Calculated properties

According to r²SCAN + harmonic transition-state theory, vacant O site near the boundary between non-crystalline HfO2 and non-crystalline InGaZn4O7 (1.8 Å into the amorphous InGaZn4O7 from interface 1, total charge 0, reaction: the O vacancy + H2 → 2 H on its cations) (remark: one path at one site in one model; more than one step, with one saddle converged; only H's modes are counted, with one too many at the saddle; no tunnelling; not checked against measurements) has a kinetic isotope effect on the reverse rate, hydrogen over deuterium (at 125 °C) of 1.0 and a kinetic isotope effect on the reverse rate, hydrogen over deuterium (at 400 °C) of 1.0.
At the ωB97M-V//ωB97X-D3(BJ) level, gaseous SiI4 (name: silicon tetraiodide) shows a change in the cation's energy on relaxing from the neutral's geometry (the cation is rearranged) of -0.49 eV and a change in the anion's energy on relaxing from the neutral's geometry of -0.84 eV.
According to RPBE//r²SCAN+rVV10, the etch step (*Ge)SiCl3 → *GeCl + SiCl2(g) (SiCl2 leaving; once the site has reacted with 2 Cl2; Ge in place of two of the site's Si neighbours) on Cl-terminated Si(100)-(2×1), one Cl per dimer atom (1.18 nm² slab cell) (remark: r2SCAN+rVV10 missed its lab check on barriers; includes the strain of a crowded layer) has an activation barrier of 1.04 eV, a reverse barrier (from the adsorbed products) of 0.66 eV and an overall barrier (largest rise from any state to a later one, desorption included) of 1.04 eV.
According to ωB97M-V without VV10//ωB97X-D3(BJ), gaseous Al(NEt2)2 (name: bis(diethylamido)aluminium) has a dipole moment of 0.46 D.
According to LAK on r²SCAN geometries, an In atom (bonded to 4 O at 2.04 to 2.14 Å) in amorphous In2O3 (defect-free, quenched sample 3) (remark: such values missed their lab check, which had only other elements; a learned potential made the glass) has a quadrupole coupling C_Q of ¹¹⁵In of -206 MHz.
According to r²SCAN + a Boltzmann size-effect model, S-phase Al2CuMg ((010) single crystal, transport along [100], fully diffuse surface scattering (p = 0)) (remark: not checked against measurements; its bulk resistivity comes from a calculation that missed its lab check) has a thin-film resistivity at 295 K (5 nm thick) of 10.5 μΩ cm, a thin-film resistivity at 295 K (10 nm thick) of 8.32 μΩ cm and a thin-film resistivity at 295 K (20 nm thick) of 7.05 μΩ cm.
According to r²SCAN+rVV10, the reaction BH3(g) → BH2* + H* (dissociative adsorption; BH2 goes to the Ge atom and H to the Si atom) at the two atoms of one dimer (bare Si and bare Ge) on clean Si0.75Ge0.25(001)-2×1, strained to the lattice of Si (−1.0%) (2.36 nm² cell) (remark: not checked against measurements; one random arrangement of the alloy) has an adsorption energy before reaction (negative if bound) of -1.84 eV.
At the DFT (PBEsol) level, Zn at the Σ17 (530)[001] symmetric tilt grain boundary in bcc Mo (one solute atom per 0.87 nm²) (remark: the same calculation in r2SCAN missed its lab check) shows a segregation energy from a substitutional site in bulk Mo (negative if bound) (most stable site) of -0.43 eV.
According to r²SCAN+rVV10, AlN:Mg,Ta (25 and 12.5 cat%, respectively), layered hexagonal structure with the layers fixed flat (fully relaxed, single Al30Mg12Ta6N48 SQS) (remark: not checked against measurements) has an energy relative to the wurtzite phase of 51.3 meV per formula unit.
At the r²SCAN with semicore states level, an O atom (bonded to 2 In and 2 Zn at 1.89 to 2.64 Å) in amorphous In-Ga-Zn-O (In:Ga:Zn = 3:1:2) (pristine structure from quench run 7) (remark: such values missed their lab check; a learned potential made the glass; the sign means little, as η is near 1) shows a quadrupole coupling C_Q of ¹⁷O of 1.40 MHz.
According to ωB97M-V//ωB97X-D3(BJ), the process OF(g) + e⁻ → O⁺(g) + F(g) + 2e⁻ (remark: not checked against measurements; unsure, as CCSD(T) disagrees) has a thermochemical threshold energy at 0 K of 16.07 eV.
At the r2SCAN meta-GGA level, an O atom (bonded to 2 In, 1 Ga and 1 Zn; 2.47 Å from the defect) at interstitial H (charge -1; as a hydroxyl; nearest metals Ga at 2.4 Å, In at 2.5 Å, In at 2.6 Å, Zn at 2.7 Å and In at 3.0 Å) in amorphous In-Ga-Zn-O (In:Ga:Zn = 2:1:1) (remark: not checked against measurements; a learned potential made the glass; it may ionize in a larger cell; metals trap two of the electrons, and in HSE06 such forms are almost never as stable as charge +1; without the cell's charged background, about 0.2 eV higher per unit of positive charge; with the core hole its sign may differ) shows an initial-state O 1s binding-energy shift (relative to its element's mean in the defect-free film) of -0.23 eV and an initial-state O 1s binding-energy shift (relative to the same atom without the defect) of -0.25 eV.
At the r²SCAN+rVV10//rev-vdW-DF2 level, an adlayer of atomic Si on Si-terminated tetragonal WSi2(112) (slab cell with a surface area of 1.24 nm²) (remark: not checked against measurements; the surface itself rearranges) shows a mean formation energy per adsorbate (7.2 per nm², against SiH4(g) and H2(g)) of -0.04 eV, a mean formation energy per adsorbate (14.5 per nm², against SiH4(g) and H2(g)) of 0.04 eV and a mean formation energy per adsorbate (16.9 per nm², against SiH4(g) and H2(g)) of 0.08 eV.
According to rev-vdW-DF2, CH2CHOH adsorbed on Cu(111) has a shortest bond from adsorbate C to surface Cu of 2.31 Å, a C-H bond length within the adsorbate of 1.09 Å, a C-C bond length within the adsorbate of 1.36 Å, a C-O bond length within the adsorbate of 1.35 Å and a O-H bond length within the adsorbate of 0.98 Å.
At the transition-state theory on rev-vdW-DF2//r²SCAN+rVV10 level, the reaction O-[C5H13O2Si]* + MoCl5 → O-MoCl4* + [C5H13O2Si]Cl at a full inhibitor layer of trimethoxy(propyl)silane (bound by Si(nPr)(OMe)3 + H* → SiC5H13O2* + CH4O; 2.0 per nm²) on amorphous TiO2 with 4.1 OH per nm² (1.46 nm² cell, gas at 10 Pa) (remark: not checked against measurements; an unconfirmed saddle; one patch of a glass that a learned potential made; with estimated vibrations) shows a log10 of the net rate per site in s⁻¹, ignoring competing reactions (250 °C) of -10.5, a log10 of the net rate per site in s⁻¹, ignoring competing reactions (400 °C) of -8.5 and a log10 of the net rate per site in s⁻¹, ignoring competing reactions (550 °C) of -7.2.
According to transition-state theory on optB88-vdW//r²SCAN+rVV10, the reaction MoF6 → MoF5* + F* at a full inhibitor layer of acetic acid (bound by AcOH + OH* → C2H3O2* + H2O; 3.4 per nm²), less one molecule per cell, on amorphous SiO2 with 4.1 OH per nm² (1.45 nm² cell, gas at 10 Pa) (remark: not checked against measurements; an unconfirmed saddle; one patch of a glass that a learned potential made; the product can fall back, so it assumes a further step that takes 1 s; the slab has a lower form; with estimated vibrations) has a log10 of the net rate per site in s⁻¹, ignoring competing reactions (250 °C) of -12.4, a log10 of the net rate per site in s⁻¹, ignoring competing reactions (400 °C) of -12.5 and a log10 of the net rate per site in s⁻¹, ignoring competing reactions (550 °C) of -12.6.
According to RPA@PBEsol//r²SCAN+rVV10, adsorbed H2S on β-Si3N4(0001) terminated with 6.0 Cl plus 6.0 NH per nm² (molecularly adsorbed at 0.67 per nm²) (remark: not checked against measurements) has an adsorption energy (negative if bound) of -0.12 eV.
According to r²SCAN molecular dynamics, the recoil ejection of F from the surface of clean TiN(100) surface after addition of 11.2 F/nm² (T = 0 K, cell area A = 0.71 nm², outward recoil ⊥ surface, outermost F bound to 1 surface Ti) (remark: not checked against measurements) has an outward kinetic energy left to the F once it has escaped (estimated after a recoil of 6.43 eV) of 0.18 eV and an outward kinetic energy left to the F once it has escaped (estimated after a recoil of 8.104 eV) of 2.08 eV.
According to ωB97M-V/SMD//B3LYP-D4, the aqueous cleavage of the Ge-Si bond of Ge(SiH3)2F-SiH3 (a cluster model of SiGe) by water (3 further explicit waters, in pure water, associative path) (remark: this method missed its lab check; no saddle was found, so a constrained structure stands in for it) has a Gibbs energy of the first transition state relative to the separated reactants (Ge-O forms, 25 °C) of 29.6 kJ/mol.
At the HSE06 on r²SCAN geometries level, an O atom (bonded to 1 Ga and 3 Zn; 2.86 Å from the defect) at an O vacancy holding two H (charge 0; as two H on metals; the missing O was bonded to 3 Zn; nearest metals Zn at 1.6 Å, Zn at 2.1 Å, Zn at 2.3 Å, Zn at 3.1 Å and In at 3.7 Å) in amorphous InGaZnO4 (cooled at 270 K/ps) (remark: such values missed their lab check; a learned potential made the glass) shows a quadrupole coupling C_Q of ¹⁷O of -3.25 MHz.
According to r²SCAN+rVV10, polar o-HfO2 co-doped with cation-site La (3.12%) and anion-site F (1.56%) (stress-free, single Hf31LaO63F special quasirandom structure, collective polarization reversal through the nonpolar tetragonal intermediate) (remark: the tetragonal structure is distorted) has a mean travel of the anions relative to the cations of 0.570 Å and an effective charge of an anion over its travel of -1.92 e.
At the RPBE ΔSCF on r²SCAN+rVV10 geometries level, a surface Ru atom (bonded to H, 6 Al and 4 Ru, and to C of the adsorbate; 0.1 Å above the adsorbate-free surface's top heavy atom) beside reacted SiHMe3 (split into C2H6Si (on Ru), H (on Ru) and CH3 (on Ru)) on clean RuAl(110) surface (coverage = 1.00/nm2) (remark: its lab check passed, but had no case like this; other products may be lower) shows a core-level Ru 3d5/2 binding-energy shift (relative to the substrate's own line) of 0.12 eV.
At the r²SCAN ΔSCF on r²SCAN+rVV10 geometries level, a surface Hf atom (bonded to 5 O, and to O of the adsorbate; 0.8 Å below the adsorbate-free surface's top heavy atom) beside reacted O3 (split into O2 (on Hf) and O (on Hf and O)) on clean monoclinic HfO2(001) surface (coverage = 0.95/nm2) (remark: its lab check passed, but had no case like this; the surface is metastable, as it has a lower form; other products may be lower; less sure for a transition metal in a compound) shows a core-level Hf 4f7/2 binding-energy shift (relative to the substrate's own line) of -0.11 eV, an initial-state part of the Hf 4f7/2 shift (relative to the substrate's own line) of -0.28 eV and a final-state (screening) part of the Hf 4f7/2 shift (relative to the substrate's own line) of 0.17 eV.
At the HSE06 hybrid DFT level, the point defect Cr_i in zinc-blende GaSb (remark: a lower state may be missing; a further charge may be stable; this method missed its lab check) shows a highest stable charge of 1 e and a lowest stable charge of 0.00 e.
At the r²SCAN+rVV10 level, Er-doped m-Hf0.5Zr0.5O2 (P21/c), 12.5 cat% Er, with 3.12% compensating O vacancies (fully relaxed, single Hf14Zr14Er4O62 SQS) (remark: not checked against measurements) shows a mean optical permittivity of 4.59.
At the scalar-relativistic r²SCAN level, the isolated neutral Kr–Pb diatomic system (μ < 0 if Pb is δ−, lowest-energy electronic solution found) shows a dipole moment (0.8 Å apart) of -4.07 D, a dipole moment (0.9 Å apart) of -3.64 D, a dipole moment (1 Å apart) of -3.55 D, a dipole moment (1.1 Å apart) of -3.69 D, a dipole moment (1.2 Å apart) of -3.97 D and a dipole moment (1.3 Å apart) of -4.29 D.
According to rev-vdW-DF2//r²SCAN+rVV10, the reaction PH3(g) + H* → PH2* + H2(g) (exchange with a surface group; the two bonds swap partners) at a surface Ge atom on H-passivated Ge(110) (in-plane supercell area 1.36 nm²) (remark: not checked against measurements) has an adsorption energy before reaction (negative if bound) of -0.15 eV, a reaction energy (from the separated reactants to the separated products) of -0.33 eV, a reaction energy (from the separated reactants to the adsorbed products, before desorption) of -0.37 eV and a desorption energy of the gaseous product of 0.04 eV.
At the HSE06 hybrid DFT level, a vacancy of Si in 4H-SiC (P63mc) (on the quasi-cubic site of Si, net spin 3 μB at charge -1 and 2 μB at charge -2, in a metastable form at charge -1) (remark: such values missed their lab check) shows a relaxation energy (charge -1, from the geometry of charge -2) of 0.34 eV, a Huang Rhys factor (charge -1, from the geometry of charge -2) of 4.7, an effective phonon energy (charge -1, along the -1/-2 configuration coordinate) of 63 meV, a relaxation energy (charge -2, from the geometry of charge -1) of 0.31 eV, a Huang Rhys factor (charge -2, from the geometry of charge -1) of 4.2 and an effective phonon energy (charge -2, along the -1/-2 configuration coordinate) of 66 meV.
According to rev-vdW-DF2//r²SCAN+rVV10, the reaction Zr* + 4 F* + 2 PMe3(g) → Zr vacancy + ZrF4(PMe3)2(g) at a top Zr atom (originally bonded to already come out onto the surface, 6.4 Å from its site, and has 6 F) on fluorinated (-111)-oriented slab of monoclinic ZrO2 with 18.0 × 10¹⁴ fluorine atoms per cm² (after surface restructuring, in a cell of 1.33 nm²) (remark: not checked against measurements; the surface has many rebuilt forms, and lower ones may exist; the surface is metastable, as it has a lower form) has an overall reaction energy per atom removed of 0.60 eV.
At the one-shot HSE06 on r²SCAN+rVV10 orbitals and geometries level, a polar o-phase (Pca21) ZrO2 (101) film with 10 layers of metal ions and vacuum on both sides (polar axis along c, clean surfaces, labeled by the as-cut polarization) (remark: not checked against measurements; the film left that phase as it relaxed, and what it became depends on the search; the k-mesh can miss a band edge) shows an ionisation energy (polarization's positive face) of 6.53 eV, an ionisation energy (polarization's negative face) of 6.52 eV, an electron affinity (polarization's positive face) of 1.38 eV, an electron affinity (polarization's negative face) of 1.38 eV and a calculated band gap (counting any surface states) of 5.14 eV.
At the HSE06 hybrid DFT level, the point defect H_i in hexagonal MoSi2 (each chemical potential set to the energy per atom of the pure element) (remark: an unsure finite-size correction; not checked against measurements) shows a formation energy with Fermi level in mid gap of 1.86 eV, a most stable charge with Fermi level in mid gap of 1 e and a formation energy with Fermi level at valence band top (charge +1) of 1.59 eV.
According to rev-vdW-DF2//r²SCAN+rVV10, the reaction O-H* + Hf(NMe2)4 → O-Hf(NMe2)3* + HNMe2 (Hf(NMe2)4 = tetrakis(dimethylamido)hafnium) at a full inhibitor layer of bis(dimethylamino)dimethylsilane (bound by SiMe2(NMe2)2 + H* → SiC4H12N* + C2H7N; 1.4 per nm²), less one molecule per cell, on Cu2O(100) with 5.6×10¹⁴ cm⁻² bridging OH (copper native oxide model) (in-plane cell area 1.43 nm²) (remark: not checked against measurements) has a reaction energy (from the separated reactants to the adsorbed products) of -1.92 eV.